Simulation summary

According to r²SCAN+rVV10 on rescaled rev-vdW-DF2 geometries, Sc in place of one Ir atom 2.2 Å below the stepped Ir(211) surface (remark: the same calculation in rev-vdW-DF2 missed its lab check on pure metals) has a substitution energy (Sc taken from solid Sc, Ir returned to solid Ir) of -2.73 eV and a segregation energy (from the like site 4.6 Å deep, negative if this site is favored) of -0.64 eV.

According to DFT (r2SCAN), vanadium at the Al position in alpha-Al2O3 in No. 167 (charge-state-specific ground-state geometry) (remark: the supercell may bias an open shell's anisotropy; not checked against measurements) has a lowest principal value of the elastic dipole (positive if it expands the crystal) (charge +1, Fermi level at the valence band top) of 0.8 eV, a middle principal value of the elastic dipole (positive if it expands the crystal) (charge +1, Fermi level at the valence band top) of 3.7 eV and a highest principal value of the elastic dipole (positive if it expands the crystal) (charge +1, Fermi level at the valence band top) of 10.7 eV.

At the LAK on r²SCAN geometries level, an O atom (neighbours Ga at 1.89 Å (which has 4 O), Zn at 1.99 Å (4 O), Zn at 2.00 Å (4 O), Zn at 2.05 Å (4 O); 3.89 Å from the defect) at an O vacancy holding one H (charge +1; as H on metal; the missing O was bonded to 1 Ga and 3 Zn; nearest metals Ga at 1.8 Å, Zn at 2.3 Å, Zn at 2.4 Å, Zn at 2.5 Å and Zn at 3.6 Å) in Ga-Zn-O in the amorphous phase (Ga:Zn at. ratio 1:2) (remark: such values missed their lab check; a learned potential made the glass) shows a quadrupole coupling C_Q of ¹⁷O of -1.99 MHz and a field-gradient asymmetry η of 0.06.

At the DFT (r2SCAN) level, an O atom (bonded to 1 Ga and 2 Zn; 3.20 Å from the defect) at interstitial H (charge -1; as a hydroxyl; nearest metals Zn at 2.3 Å, Zn at 2.5 Å, Zn at 2.6 Å, Zn at 2.6 Å and Ga at 2.8 Å) in Ga-Zn-O in the amorphous phase (Ga:Zn at. ratio 1:1) (remark: not checked against measurements; a learned potential made the glass; metals trap two of the electrons; without the cell's charged background, about 0.2 eV higher per unit of positive charge; with the core hole its sign may differ) shows an initial-state O 1s binding-energy shift (relative to its element's mean in the defect-free film) of -0.23 eV and an initial-state O 1s binding-energy shift (relative to the same atom without the defect) of 0.08 eV.

At the DFT (r2SCAN) level, substitutional Sr in Ge (net charge -2, off-centre Sr in the optimised geometry, akin to an interstitial with an adjacent vacancy) (remark: rough, as an atom is too loosely held to be harmonic) shows a stretching force constant between Sr and Ge (the 3 nearest Ge among the neighbors of Sr and of its starting site) of 4.5 eV/Å² and a stretching force constant between Sr and Ge (the 4th nearest Ge among the neighbors of Sr and of its starting site) of 4.1 eV/Å².

According to r²SCAN on HSE06 geometries, Ge at the Si position next to Mg at the Si position in α-quartz SiO2 in No. 154 (charge -1, spin 1/2, about C1 symmetry, nucleus: O with 2 Si at 1.61 to 1.63 Å, 5.01 Å from the atom with the most spin) (remark: HSE06, which gave the structure, may spread the hole too far) has a quadrupole coupling eQVzz/h of ¹⁷O of -5.02 MHz and a net spin on the atom (in its Voronoi cell) of 0.035 electrons.

At the LC-ωPBE-D3(BJ)/SMD//B3LYP-D4 level, the aqueous cleavage of the Sn-N bond of SnF3-NHSn(OH)3 (a cluster model of the oxidised surface of a nitride of Sn) by H2O2 (keeping its O-O bond) (3 further explicit waters, etchant at 1 mol/L, a path on which the metal first binds the new group) (remark: this method missed its lab check; includes the metal's uptake of water; the metal may hold too few waters; forms with a further bridge, which can be much lower, were left out) shows a Gibbs energy of the product complex relative to the separated reactants (25 °C) of -172.5 kJ/mol.

At the DFT (LDA) level, perovskite-type BaZrO3 with 2 Y on the Zr sublattice and 1 vacancy on the O sublattice per 8 formula units (lowest-energy configuration found, zero stress, Pmm2, pseudocubic axes a ≤ b ≤ c, single domain at 0 K, clamped strain) (remark: the same calculation in r2SCAN+rVV10 missed its lab check; the cell is polar, so this may be a frozen ferroelectric's response) shows a mean static permittivity of 38.7, a static permittivity along a of 43.5, a static permittivity along b of 37.7 and a static permittivity along c of 35.0.

At the HSE06 ΔSCF level, an O atom (bonded to 2 Zn at 1.97 to 2.29 Å and 2 In at 2.14 to 2.21 Å; 2.6 Å from the defect's centre; 3.2 Å into the amorphous In3GaZn2O8 from the interface) at an O vacancy (charge 0; 5.2 Å into the amorphous In3GaZn2O8 from the interface) in a stack of non-crystalline Al2O3 layer over a non-crystalline In3GaZn2O8 underlayer (remark: atoms' shifts narrowly missed their lab check; one small model of the interface) shows a core-level O 1s binding-energy shift (relative to the same atom without the defect) of -0.05 eV.

At the LAK on r²SCAN geometries level, a Zn atom (bonded to 4 O; 3.43 Å from the defect) at an O vacancy (charge +2; the missing O was bonded to 1 In and 2 Ga; nearest metals Ga at 2.4 Å, In at 2.5 Å, Ga at 3.4 Å, In at 3.4 Å and Ga at 3.4 Å) in amorphous 2:3:1 indium-gallium-zinc oxide (remark: such values missed their lab check; a learned potential made the glass; includes a lasting rearrangement of the glass) shows a quadrupole coupling C_Q of ⁶⁷Zn of 15.8 MHz.

At the ωB97M-V/SMD//B3LYP-D4 with no outer waters level, Ni(NH3)(H2O)5³⁺ (aq) (geometry: octahedral, multiplicity: 2) shows an intrinsic atomic orbital charge on Ni of 1.57 e, an intrinsic atomic orbital charge on the ammonia ligand of 0.49 e, a mean intrinsic atomic orbital charge per water ligand of 0.19 e, an intrinsic atomic orbital charge on the most positive H of 0.462 e and a spin population on Ni of 0.94.

At the transition-state theory on r²SCAN+rVV10 level, the reaction Si-Si + H2 → Si-H + H-Si of one molecule with one Si-Si bond in amorphous hydrogenated silicon-rich nitride (SiN:H) with 13 atomic percent hydrogen (simulation cell Si52N56H16) (at a representative 2.43 Å Si–Si bond, attacked Si coordinated by 1 H, 2 N and 1 Si, leaving Si by 3 N and 1 Si at 91°, 98° and 145° to the bond) (remark: not checked against measurements; the glass is a bond-switching model; other bonds change too; may be several orders of magnitude too high; no tunnelling or back reaction) shows a log10 of the rate constant in s⁻¹ (once the molecule is beside the bond, 25 °C) of -27.2 and a log10 of the rate per bond in s⁻¹ (in equilibrium with the gas at 1 bar, 25 °C) of -31.9.